DFT results

crystal  case  functional  remark  O 1s XPS chemical shift from O bound to C in gas-phase acetylacetone (Hacac) [eV]
clean β-Ga2O3(010) slab  O atom (bonded to C, and to Ga of the surface) of intact adsorbed acetylacetone (enol), at a coverage of 0.73/nm²  PBEsol ΔSCF on r2SCAN+rVV10 geometries  not checked against measurements; the surface is metastable, as it has a lower form; at best metastable, as a reacted form is lower; a bond of the surface opens  0.46